First-principles data

CsFeO$_2$ [Ima2, #46] by HSE06 -> volume 19 Å³/atom
Mn$_2$Ge$_3$O$_8$ [C2/m, #12], start: HSE06 by DFT (HSE06) -> band gap of the HSE06 run from which G0W0 starts 3.30 eV
pyrochlore Sm$_2$Tc$_2$O$_7$ by r2SCAN (remark: 4f levels left out) -> computed band gap 1.5 eV
Ba3GaSnH5 [R3m], gap: HSE06, wavelength: 589, thickness: 500 by an independent-particle absorption spectrum (r2SCAN, shifted to HSE06's gap) -> computed height of the onset of absorption above the band gap 0.45 eV, spread of the onset of absorption between polarisations 0.21 eV, absorption coefficient at 589 nm 15.07 per μm, limiting solar efficiency of a film 500 nm thick 19.7 %, refractive index at 589 nm 3.07, birefringence at 589 nm 0.654
Fe$_3$PdAs$_4$ [P2$_1$/m, #11] by r2SCAN -> largest atomic moment 2.18 μB, magnetisation 0.00 T, size of the spin polarisation at Fermi level 0.0 %
SmAgSe$_2$ [R-3m, #166] by r2SCAN+rVV10 -> volume 25 Å³/atom
CaTi$_2$Ga$_4$ [I4/mmm, #139] by r2SCAN -> computed band gap 0.0 eV
Tl$_2$VI$_4$ [Pbam, #55] by PBE -> energy of formation -0.6 eV/atom
CsRb2KS4 [Pmm2] by HSE06 -> computed band gap 2.8 eV
Rb$_2$Ti$_3$Ru$_3$Te$_6$ [P-6, #174] by r2SCAN -> net moment 0.0 μB/atom
monoclinic Bi$_2$O$_3$, non-spin-polarized by r2SCAN -> density 9.08 g/cm³, cohesive energy 3.87 eV/atom; vs expt.: Bi2O3 (P21/c): cohesive energy = 3.61 eV per atom (heats of formation); Bi2O3 (α (bismite), P21/c): density = 9.371 g/cm³ (298 K, X-ray density)
LiCr$_2$F$_6$ [C2/c, #15] by r2SCAN -> largest atomic moment 3.11 μB, magnetisation 0.82 T, lead of parallel spins over the best other order 3 meV per magnetic atom
CrTcI6 [P42/m] by a test of r2SCAN+rVV10's magnetic order (no splitting calculated) -> mean altermagnetic splitting in HSE06 0.000 eV
BaPa2O6 [P-3m1] by r2SCAN -> density 8.64 g/cm³, energy above competing phases -24 meV/atom, cohesive energy 7.33 eV/atom
NaTl$_3$Te$_4$ [I422, #97] by HSEsol -> volume 31 Å³/atom
α-VO(SO$_4$) [P4/n, #85] by r2SCAN+rVV10 -> density 3.52 g/cm³, cohesive energy 5.14 eV/atom; vs expt.: density = 3.36 g/cm³ (α, powder, X-ray density)
Li2TcI6 [R-3] by r2SCAN+rVV10 -> largest atomic moment 2.34 μB, magnetisation 0.00 T, lead of parallel spins over the best other order -11 meV per magnetic atom
Fe$_7$O$_{12}$ [P-1, #2] by r2SCAN+U -> volume 11 Å³/atom
Ba$_2$InBS$_5$ [Cm, #8] by r2SCAN -> net moment 0.0 μB/atom
InAlO$_3$ [P6$_3$/mmc, #194] by r2SCAN -> net moment 0.0 μB/atom
Ag$_4$Fe$_2$Cr$_2$O$_{11}$ [P321, #150] by r2SCAN+rVV10 -> density 4.10 g/cm³, energy above competing phases 130 meV/atom, cohesive energy 4.43 eV/atom
tetragonal caesium hexachlororuthenate(IV) [I4/mmm] by r2SCAN+rVV10 -> largest atomic moment 1.34 μB, magnetisation 0.00 T, lead of parallel spins over the best other order -7 meV per magnetic atom
ScAuSi [P-6m2, #187] by r2SCAN -> energy of formation -0.8 eV/atom
Ti$_2$Si [I4/mcm, #140] by r2SCAN -> net moment 0.0 μB/atom
CuMn$_3$Te$_3$Br [P6$_3$/mmc, #194] by r2SCAN -> volume 25 Å³/atom
TiO$_2$ [Pbcn, #60] by r2SCAN -> computed band gap 2.5 eV; vs expt.: TiO2 (phase not stated): band gap = 3.0 eV (bulk)
Lu$_2$HgTe$_4$ [P-3m1, #164] by r2SCAN+rVV10 -> energy of formation -1.1 eV/atom
Ba$_2$ZrO$_4$ [I4/mmm, #139] by diffusion Monte Carlo on cohesion (with LDA's fixed nodes, against r2SCAN+rVV10) -> correction by diffusion Monte Carlo to the cohesive energy -0.24 eV per atom
hexagonal F₆ThTl₂ [P6̄2m, hexagonal] by optB86b-vdW -> volume 18 Å³/atom
Cu$_7$O$_8$ [P2/m, #10] by r2SCAN (remark: the magnetic order is undecided) -> largest atomic moment 0.62 μB, magnetisation 0.16 T, size of the spin polarisation at Fermi level 34 %
GeN$_2$H$_2$ [Fdd2, #43] by r2SCAN -> net moment 0.0 μB/atom
CsCo2S2 [I4/mmm] by r2SCAN+rVV10 (remark: the magnetic order is undecided) -> largest atomic moment 2.21 μB, magnetisation 0.00 T, size of the spin polarisation at Fermi level 0.0 %, lead of parallel spins over the best other order -1 meV per magnetic atom